Calculated properties

LuTa/amorphous HfO$_2$ by r²SCAN with HSE06 band edges (remark: a learned potential made the glass; doubtful) → barrier height Φ$_{Bp}$ 4.515 eV
Ir$_3$La/amorphous ZrO$_2$ by r²SCAN with HSE06 band edges (remark: a learned potential made the glass; doubtful) → barrier height Φ$_{Bp}$ 4.068 eV
amorphous B$_2$Sr$_2$O$_5$/GaN insulator-semiconductor interface by r²SCAN with hybrid band edges (remark: a learned potential made the glass) → valence-band offset ΔE$_v$ (hole barrier) 1.179 eV
amorphous Lu0.6B0.4O1.5 on GaN by r²SCAN with hybrid band edges (remark: a learned potential made the glass) → valence-band offset ΔE$_v$ (hole barrier) 0.965 eV
largely disordered Lu$_3$Nb/amorphous ZrO$_2$ by r²SCAN with HSE06 band edges (remark: a learned potential made the glass; doubtful) → barrier height Φ$_{Bp}$ 4.371 eV
Rh$_3$Mo/amorphous SiO$_2$ by r²SCAN with HSE06 band edges (remark: a learned potential made the glass; doubtful) → barrier height Φ$_{Bp}$ 4.729 eV
Zr$_3$Mg/amorphous ZrO$_2$ by r²SCAN with HSE06 band edges (remark: a learned potential made the glass; doubtful) → barrier height Φ$_{Bp}$ 4.325 eV
amorphous Dy$_{0.7}$Al$_{0.3}$O$_{1.5}$/4H-SiC insulator-semiconductor interface by r²SCAN with hybrid band edges (remark: a learned potential made the glass; 4f levels left out) → valence-band offset ΔE$_v$ (hole barrier) 2.556 eV
crystalline V$_3$AlN$_4$/amorphous ZrO$_2$, interfacial oxygen 4.5 nm⁻² by r²SCAN with HSE06 band edges (remark: a learned potential made the glass; doubtful) → barrier height Φ$_{Bp}$ 2.99 eV
crystalline WZrC$_2$/amorphous Al$_2$O$_3$, interfacial oxygen 4.5 nm⁻² by r²SCAN with HSE06 band edges (remark: a learned potential made the glass; doubtful) → barrier height Φ$_{Bp}$ 4.058 eV
amorphous P$_{0.9}$Ca$_{0.1}$O$_{2.35}$/GaN insulator-semiconductor interface by r²SCAN with hybrid band edges (remark: a learned potential made the glass) → valence-band offset ΔE$_v$ (hole barrier) 1.16 eV
Ti$_3$Ba/amorphous HfO$_2$ by r²SCAN with HSE06 band edges (remark: a learned potential made the glass; doubtful) → barrier height Φ$_{Bp}$ 4.576 eV
largely disordered PtTl/amorphous ZrO$_2$, interfacial oxygen 2 nm⁻² by r²SCAN with HSE06 band edges (remark: a learned potential made the glass; doubtful) → barrier height Φ$_{Bp}$ 2.712 eV
amorphous Ti$_x$Si$_{1-x}$O$_2$ (x = 0.6)/GaN insulator-semiconductor interface by r²SCAN with hybrid band edges (remark: a learned potential made the glass) → valence-band offset ΔE$_v$ (hole barrier) 1.468 eV
InMo/amorphous Al$_2$O$_3$ by r²SCAN with HSE06 band edges (remark: a learned potential made the glass; doubtful) → barrier height Φ$_{Bp}$ 4.411 eV
amorphous Hf$_{0.6}$Mg$_{0.4}$O$_{1.37}$N$_{0.15}$/4H-SiC insulator-semiconductor interface by r²SCAN with hybrid band edges (remark: a learned potential made the glass) → valence-band offset ΔE$_v$ (hole barrier) 1.582 eV
Al3Cu on amorphous SiO2 by r²SCAN with HSE06 band edges (remark: a learned potential made the glass; doubtful) → barrier height Φ$_{Bp}$ 5.476 eV